rutile germania [P4₂/mnm, #136], Os_{Ge} defect, charge +2, atom: O with 1 Os at 1.87 Å and 2 Ge at 1.98 Å, 1.9 Å from the defect by PBEsol ΔSCF on r2SCAN geometries (remark: such values missed their lab check; less sure, as charge may have moved towards the hole) -> O 1s core-level shift relative to the perfect crystal 1.11 eV
a-HfO₂-coated a-In₃GaZn₂O₈, O atom (bonded to 3 In at 2.17 to 2.42 Å and 1 Hf at 2.21 Å; 5.0 Å from the defect's centre; 1.1 Å into the amorphous In3GaZn2O8 from the interface) at an O vacancy (charge 0; 0.1 Å into the amorphous HfO2 from the interface) in a stack by HSE06 ΔSCF (remark: atoms' shifts narrowly missed their lab check; one small model of the interface) -> defect-induced shift in the O 1s binding energy of the same atom 0.02 eV
non-crystalline In–Ga–Zn oxide with [In]:[Ga]:[Zn] = 3:1:2, O atom (of a hydroxyl; neighbours Zn at 2.11 Å (which has 4 O), In at 2.17 Å (5 O), In at 2.34 Å (6 O); H at 0.980 Å; 0.98 Å from the defect) at interstitial H (charge +1; as a hydroxyl; nearest metals Zn at 2.4 Å, In at 2.5 Å, Zn at 2.7 Å, In at 2.8 Å and Ga at 2.8 Å) by LAK ΔSCF on r2SCAN geometries (remark: a learned potential made the glass; without the cell's charged background, about 0.2 eV higher per unit of positive charge) -> ΔEB(O 1s) with respect to the pristine-film O average 2.17 eV
a-GaZnO (Ga:Zn = 1:5), O atom (of a hydroxyl; neighbours Zn at 1.92 Å (which has 4 O), Zn at 1.95 Å (4 O); H at 0.991 Å; 0.99 Å from the defect) at interstitial H (charge +1; as a hydroxyl; nearest metals Zn at 2.5 Å, Zn at 2.5 Å, Zn at 2.6 Å, Zn at 2.8 Å and Zn at 2.9 Å) by HSE06 ΔSCF on r2SCAN geometries (remark: a learned potential made the glass; includes a lasting rearrangement of the glass; without the cell's charged background, about 0.2 eV higher per unit of positive charge) -> ΔEB(O 1s) with respect to the pristine-film O average 1.07 eV
a-InGaO (In:Ga = 1:2), O atom (neighbours Ga at 1.85 Å (which has 4 O), Ga at 1.92 Å (4 O), Ga at 1.94 Å (5 O)), defect-free quenched configuration #6 by HSE06 ΔSCF on r2SCAN geometries (remark: not checked against measurements; a learned potential made the glass) -> ΔEB(O 1s) with respect to the pristine-film O average 0.29 eV
HfO₂/Ge(001) stack, O atom (bonded to 1 Ge at 1.73 Å and 1 Hf at 2.00 Å with an angle of 171°; 3.7 Å from the defect's centre; 0.8 Å into the amorphous HfO2 from the interface) at a Ge dangling bond (backed by three Ge) (charge -1; 0.2 Å into the Ge from the interface) in a stack by r2SCAN ΔSCF on HSE06 geometries (remark: atoms' shifts narrowly missed their lab check; one small model of the interface) -> defect-induced shift in the O 1s binding energy of the same atom -0.32 eV
Ru(0001), with a quarter layer of O in hcp hollows (2×2), O atom (bonded to S) of intact adsorbed SO2, coverage 0.99 per nm² by PBEsol ΔSCF on r2SCAN+rVV10 geometries (remark: not checked against measurements) -> O 1s binding energy shift relative to O bonded to S in gas-phase SO₂ (work function of the adsorbate-free surface added) -4.43 eV
non-crystalline In–Ga–Zn oxide with [In]:[Ga]:[Zn] = 4:1:1, O atom (of those within 4 Å) whose 1s level changes most at an O vacancy holding one H (charge +1) by LAK ΔSCF on r2SCAN geometries (remark: not checked against measurements; a learned potential made the glass; without the cell's charged background, about 0.2 eV higher per unit of positive charge; some sites include a lasting rearrangement of the glass) -> average O 1s chemical shift from the mean oxygen binding energy in the defect-free film (21 sites) 0.40 eV, lowest O 1s core-level shift among 21 sites, relative to the mean O 1s binding energy of the defect-free film -0.46 eV, highest of 21 site-resolved oxygen 1s binding-energy shifts, with the oxygen mean in the defect-free film taken as zero 1.22 eV, O 1s core-level shift (CLS) from the mean O 1s binding energy of the defect-free film, averaged over the 4 sites with 2 In and 1 Ga nearest neighbours 0.36 eV, O 1s core-level shift (CLS) averaged over the 3 sites with 3 In as bonded neighbours and referenced to the mean O binding energy in the defect-free film 0.01 eV, O 1s core-level shift (CLS) from the mean O 1s binding energy of the defect-free film, averaged over the 3 sites with 3 In and 1 Zn nearest neighbours 0.43 eV
SiO2 on the polar faces of GaN, O atom (bonded to 2 Si at 1.64 to 1.65 Å with an angle of 139°; 2.3 Å from the defect's centre; 2.6 Å into the amorphous SiO2 from the interface at the Ga face (0001) of GaN) at an O vacancy (charge 0; 0.7 Å into the amorphous SiO2 from the interface at the Ga face (0001) of GaN) in a stack by r2SCAN ΔSCF on HSE06 geometries (remark: atoms' shifts narrowly missed their lab check; one small model of the interface) -> defect-induced shift in the O 1s binding energy of the same atom -0.23 eV
non-crystalline In–Ga–Zn oxide with [In]:[Ga]:[Zn] = 1:4:1, O atom (neighbours Ga at 1.88 Å (which has 4 O), Ga at 1.93 Å (4 O), In at 2.31 Å (6 O); 2.22 Å from the defect) at an O vacancy (charge +2; the missing O was bonded to 1 Ga and 2 Zn; nearest metals Ga at 2.2 Å, Zn at 2.4 Å, Zn at 2.6 Å, Ga at 3.2 Å and Ga at 3.5 Å) by r2SCAN ΔSCF (remark: not checked against measurements; a learned potential made the glass; includes a lasting rearrangement of the glass; without the cell's charged background, about 0.2 eV higher per unit of positive charge) -> ΔEB(O 1s) with respect to the pristine-film O average 0.02 eV
a-GaZnO (Ga:Zn = 5:1), O atom (neighbours Ga at 1.80 Å (which has 4 O), Ga at 1.84 Å (3 O); 3.79 Å from the defect) at an O vacancy holding one H (charge -1; as H on metal; the missing O was bonded to 3 Ga; nearest metals Ga at 1.9 Å, Ga at 2.0 Å, Ga at 2.5 Å, Ga at 2.9 Å and Zn at 3.0 Å) by LAK ΔSCF on r2SCAN geometries (remark: not checked against measurements; a learned potential made the glass; metals trap two of the electrons; includes a lasting rearrangement of the glass; without the cell's charged background, about 0.2 eV higher per unit of positive charge) -> ΔEB(O 1s) with respect to the pristine-film O average -1.59 eV
HfSiO₄/Si(001) stack, O atom (bonded to 2 Si at 1.68 to 1.78 Å and 1 Hf at 2.50 Å; 1.8 Å from the defect's centre; 0.3 Å into the amorphous HfSiO4 from the interface) at a Si dangling bond (backed by two Si and one O) (charge -1; 0.3 Å into the Si from the interface) in a stack by r2SCAN ΔSCF on HSE06 geometries (remark: atoms' shifts narrowly missed their lab check; one small model of the interface) -> defect-induced shift in the O 1s binding energy of the same atom -0.60 eV
adsorbate-free Ir(111), O atom (in C4H10AlO; bonded to C and Al, and to Ir of the surface) of the adsorbed product of the step AlMe2(OiPr) → AlMe(OiPr)* + Me*, areal coverage of 0.98 per square nanometer by r2SCAN ΔSCF on r2SCAN+rVV10 geometries (remark: not checked against measurements; the product may have lower forms) -> core-level O 1s binding-energy shift (relative to O bonded to C and Al in gaseous AlMe2(OiPr), after adding the adsorbate-free surface's work function) -0.30 eV, initial-state part of the O 1s shift (relative to O bonded to C and Al in gaseous AlMe2(OiPr), after adding the adsorbate-free surface's work function) 2.54 eV, final-state (screening) part of the O 1s shift (relative to O bonded to C and Al in gaseous AlMe2(OiPr), after adding the adsorbate-free surface's work function) -2.84 eV
orthorhombic Hf0.5Zr0.5O2(100) on amorphous SiO2, O atom (bonded to 1 Si at 1.60 Å and 1 Hf at 2.05 Å with an angle of 99°; 4.5 Å from the defect's centre; 0.9 Å into the amorphous SiO2 from the interface) at an O vacancy (charge -2; 0.4 Å into the orthorhombic Hf0.5Zr0.5O2 from the interface) in a stack by r2SCAN ΔSCF on HSE06 geometries (remark: atoms' shifts narrowly missed their lab check; one small model of the interface; the alloy is an ordered stand-in) -> defect-induced shift in the O 1s binding energy of the same atom -0.57 eV
non-crystalline In–Ga–Zn oxide with [In]:[Ga]:[Zn] = 2:3:1, O atom (neighbours Ga at 1.94 Å (which has 4 O), Zn at 2.05 Å (4 O), In at 2.20 Å (6 O), In at 2.22 Å (5 O); 2.48 Å from the defect) at an O vacancy holding one H (charge -1; as H on metal; the missing O was bonded to 1 In and 2 Ga; nearest metals In at 1.8 Å, Ga at 1.8 Å, Ga at 2.4 Å, Zn at 2.8 Å and In at 2.9 Å) by r2SCAN ΔSCF (remark: not checked against measurements; a learned potential made the glass; metals trap two of the electrons, and in HSE06 such forms are almost never as stable as charge +1; without the cell's charged background, about 0.2 eV higher per unit of positive charge) -> ΔEB(O 1s) with respect to the pristine-film O average -0.65 eV
β-gallium(III) oxide, Pt_{Ga} defect, charge -1, on the Ga site with 6 O at 1.94 to 2.07 Å, atom: O with 2 Ga at 1.79 to 1.86 Å, 2.7 Å from the defect by HSE06 ΔSCF on r2SCAN geometries (remark: such values missed their lab check) -> O 1s XPS chemical shift vs. the equivalent site in the defect-free crystal -1.72 eV, O 1s XPS chemical shift vs. the mean of all oxygen sites in the defect-free crystal -1.95 eV
amorphous In-Ga oxide (In:Ga = 1:1), O atom (of those within 4 Å) whose 1s level changes most at interstitial H (charge -1) by HSE06 ΔSCF on r2SCAN geometries (remark: not checked against measurements; a learned potential made the glass; without the cell's charged background, about 0.2 eV higher per unit of positive charge; some sites include a lasting rearrangement of the glass; most sites probably have a lower form) -> O 1s core-level shift (CLS) from the mean O 1s binding energy of the defect-free film, averaged over the 5 sites with 3 In and 1 Ga nearest neighbours -0.38 eV, O 1s core-level shift (CLS) from the mean O 1s binding energy of the defect-free film, averaged over the 11 sites with 1 In and 2 Ga nearest neighbours -0.22 eV
α-cristobalite SiO₂(101) with 4.9 Q³ silanols/nm², O atom (in C10H10O3Sc; bonded to C and O; accepting an H bond from O; one of 2 alike) of the adsorbed product of the step O-Sc(C5H5)2* + O3 → O-Sc(C5H5)(C5H5O3)* (earlier: ScCp3 binds at O-H and loses Cp as CpH), areal coverage of 0.61 per square nanometer by HSE06 ΔSCF on r2SCAN+rVV10 geometries (remark: not checked against measurements; the product may have lower forms; less sure, as electrons probably drifted into a level that the hole pulls down) -> BE(O 1s) − BE(O 1s, O bonded to O in O₃ gas) -2.82 eV
a-Al₂O₃/bixbyite In₂O₃(001), O atom (bonded to 3 Al at 1.82 to 1.93 Å; 2.8 Å from the defect's centre; 4.6 Å into the amorphous Al2O3 from the interface) at an O vacancy (charge 0; 1.9 Å into the amorphous Al2O3 from the interface) in a stack by HSE06 ΔSCF (remark: atoms' shifts narrowly missed their lab check; one small model of the interface) -> defect-induced shift in the O 1s binding energy of the same atom -0.03 eV
hexagonal lanthana, Y_{La}–Oᵢ complex, charge +2, on the O site with 4 La at 2.37 to 2.45 Å, atom: O with 1 O at 1.48 Å and 5 La at 2.54 to 3.03 Å, bonded to the defect's own O by r2SCAN ΔSCF (remark: such values missed their lab check) -> O 1s XPS chemical shift vs. the equivalent site in the defect-free crystal 3.48 eV, O 1s XPS chemical shift vs. the mean of all oxygen sites in the defect-free crystal 3.21 eV, initial-state O 1s binding-energy shift with respect to the corresponding site in the pristine crystal 2.90 eV, final-state contribution to the O 1s core-level shift relative to the same site in the perfect crystal 0.58 eV
hydroxylated monoclinic HfO₂(1̄11) slab carrying 2.3 terminal OH groups, 2.3 bridging OH groups and 2.3 H₂O molecules per square nanometer of surface, O atom (bonded to H and C, and to Hf of the surface) of intact adsorbed MeOH, areal coverage of 0.76 per square nanometer by HSE06 ΔSCF on r2SCAN+rVV10 geometries (remark: not checked against measurements) -> O 1s CLS (ref. O bonded to H and C in MeOH gas) -0.41 eV
TiN(111) with a full NH adlayer extending the nitrogen sublattice, O atom (in HO2; bonded to O, and to Ti of the surface) of reacted O3 (split into HO2 (with H from the slab, on Ti) and O (on Ti)), areal coverage of 1.08 per square nanometer by PBEsol ΔSCF on r2SCAN+rVV10 geometries (remark: not checked against measurements; an idealized termination; other products may be lower) -> core-level O 1s binding-energy shift (relative to O bonded to 2 O in gaseous O3, after adding the adsorbate-free surface's work function) -13.72 eV
amorphous Al2O3 on amorphous InGaZnO4, O atom (bonded to 1 Ga at 1.81 Å, 1 Zn at 1.91 Å and 1 In at 2.21 Å; 5.6 Å from the defect's centre; 1.7 Å into the amorphous InGaZnO4 from the interface) at an O vacancy with added 2 H (charge +4; 1.9 Å into the amorphous InGaZnO4 from the interface) in a stack by HSE06 ΔSCF (remark: atoms' shifts narrowly missed their lab check; one small model of the interface; includes a wider rearrangement of the stack; atoms move off their sites; the passivant doesn't stay bonded at the defect) -> ΔBE(O 1s) vs. the interior mean of defect-free amorphous InGaZnO₄ 0.40 eV
interface model of monoclinic HfO₂(001) on a-SiO₂, O atom (bonded to 4 Hf at 2.07 to 2.35 Å; 2.6 Å from the defect's centre; 2.4 Å into the monoclinic HfO2 from the interface) at an O vacancy (charge +2; 3.5 Å into the monoclinic HfO2 from the interface) in a stack by PBEsol ΔSCF on HSE06 geometries (remark: atoms' shifts narrowly missed their lab check; one small model of the interface; atoms move off their sites; the defect has rebonded away from its first site) -> O 1s XPS peak shift on the binding-energy scale, measured from the mean position inside the defect-free monoclinic-phase HfO₂ 1.11 eV, initial-state component of the O 1s CLS vs. the mean line in the interior of pristine m-HfO₂ 1.05 eV, final-state component of the O 1s CLS vs. the mean line in the interior of pristine m-HfO₂ 0.06 eV
non-crystalline In–Ga–Zn oxide with [In]:[Ga]:[Zn] = 3:2:1, O atom (neighbours Ga at 1.97 Å (which has 4 O), Zn at 1.99 Å (4 O), In at 2.18 Å (5 O), In at 2.22 Å (6 O); 2.63 Å from the defect) at an O vacancy holding one H (charge +1; as H on metal; the missing O was bonded to 1 In, 1 Ga and 1 Zn; nearest metals Ga at 1.7 Å, In at 2.0 Å, Zn at 3.2 Å, Ga at 3.2 Å and In at 3.7 Å) by r2SCAN ΔSCF (remark: not checked against measurements; a learned potential made the glass; includes a lasting rearrangement of the glass; without the cell's charged background, about 0.2 eV higher per unit of positive charge) -> ΔEB(O 1s) with respect to the pristine-film O average 0.40 eV
a-Al₂O₃-coated a-InGaZn₄O₇, O atom (bonded to 1 Zn at 2.04 Å and 2 In at 2.11 to 2.16 Å; 2.8 Å from the defect's centre; 2.6 Å into the amorphous InGaZn4O7 from the interface) at interstitial O (charge -2; 2.2 Å into the amorphous InGaZn4O7 from the interface) in a stack by r2SCAN ΔSCF on HSE06 geometries (remark: atoms' shifts narrowly missed their lab check; one small model of the interface; includes a wider rearrangement of the stack) -> defect-induced shift in the O 1s binding energy of the same atom -0.53 eV
a-SiO₂-coated a-InGaZnO₄, O atom (bonded to 1 H at 1.04 Å and 2 Ga at 1.84 to 1.98 Å; bonded to the added H; 4.6 Å into the amorphous InGaZnO4 from the interface) at a Ga vacancy with added 3 H (charge 0; 3.0 Å into the amorphous InGaZnO4 from the interface) in a stack by HSE06 ΔSCF (remark: atoms' shifts narrowly missed their lab check; one small model of the interface; includes a wider rearrangement of the stack; an unsure alignment; atoms move off their sites) -> ΔBE(O 1s) vs. the interior mean of defect-free amorphous InGaZnO₄ 0.94 eV
a-ZrO₂-coated a-Al₂O₃, O atom (bonded to 1 Al at 1.82 Å and 2 Zr at 2.08 to 2.13 Å; 2.5 Å from the defect's centre; at the interface) at an O vacancy (charge 0; 1.8 Å into the amorphous ZrO2 from the interface) in a stack by PBEsol ΔSCF on HSE06 geometries (remark: atoms' shifts narrowly missed their lab check; one small model of the interface) -> defect-induced shift in the O 1s binding energy of the same atom 0.14 eV, ΔEB^initial(O 1s) vs. the same atom without the defect 0.35 eV, contribution of final-state screening to the oxygen 1s XPS shift compared with the same atom without the defect -0.21 eV
a-InZnO (In:Zn = 1:2), hydroxyl's O at interstitial H (charge -1; with two electrons trapped on metals) by r2SCAN ΔSCF (remark: a learned potential made the glass; without the cell's charged background, about 0.2 eV higher per unit of positive charge; most sites may ionize in a larger cell; most sites include a lasting rearrangement of the glass; most sites are probably less stable than at charge +1) -> O 1s core-level shift (CLS) averaged over the 3 sites with 2 Zn as bonded neighbours and referenced to the mean O binding energy in the defect-free film 0.87 eV, O 1s core-level shift (CLS) averaged over the 7 sites with 3 Zn as bonded neighbours and referenced to the mean O binding energy in the defect-free film 1.67 eV
amorphous InGaZnO4 of low density (5.53 g/cm³), O atom (of a hydroxyl; neighbours In at 2.18 Å (which has 6 O), In at 2.25 Å (6 O); H at 0.967 Å; 0.97 Å from the defect) at interstitial H (charge +1; as a hydroxyl; nearest metals In at 2.7 Å, In at 2.8 Å, In at 3.0 Å, Ga at 3.2 Å and Ga at 3.3 Å) by r2SCAN ΔSCF (remark: a learned potential made the glass; includes a lasting rearrangement of the glass; without the cell's charged background, about 0.2 eV higher per unit of positive charge) -> ΔEB(O 1s) with respect to the pristine-film O average 0.89 eV
a-HfO₂-coated a-Al₂O₃, O atom (bonded to 3 Hf at 2.08 to 2.27 Å; 2.4 Å from the defect's centre; 4.4 Å into the amorphous HfO2 from the interface) at an O vacancy (charge +2; 5.1 Å into the amorphous HfO2 from the interface) in a stack by r2SCAN ΔSCF on HSE06 geometries (remark: atoms' shifts narrowly missed their lab check; one small model of the interface; includes a wider rearrangement of the stack) -> defect-induced shift in the O 1s binding energy of the same atom 0.42 eV
HfO2/SiO2 on Si0.5Ge0.5(001) strained to Si, O atom (bonded to 2 Si at 1.65 to 1.66 Å with an angle of 160°; 2.8 Å from the defect's centre; 2.4 Å into the amorphous SiO2 from the Si0.5Ge0.5/SiO2 interface at the channel's upper face) at a Si dangling bond (backed by one Ge, one O and one Si) with added OH (charge 0; 0.2 Å into the amorphous SiO2 from the Si0.5Ge0.5/SiO2 interface at the channel's upper face) in a stack by r2SCAN ΔSCF on HSE06 geometries (remark: atoms' shifts narrowly missed their lab check; one small model of the interface; the alloy is an ordered stand-in) -> ΔEB(O 1s) relative to the average inside the defect-free amorphous SiO₂ on the upper channel surface 0.28 eV